HSE gives near-interface In_Hf in an a-HfO2/a-InGa3Zn2O8 stack (1.4 Å into the amorphous HfO2 from interface 2, at a site bonded to 6 O) (remark: one site in one model; a metastable level; involves a charge at which the stack's own anions bond to each other; not converged with the cell's size; this method missed its lab check) a +1/0 CTL referenced to the VBM of amorphous InGa3Zn2O8 of 1.40 eV, a depth of the (+1/0) defect level below the conduction band edge of amorphous InGa3Zn2O8 of 1.46 eV, a +1/0 CTL referenced to the VBM of amorphous HfO2 of 1.33 eV and a depth of the (+1/0) defect level below the conduction band edge of amorphous HfO2 of 4.23 eV.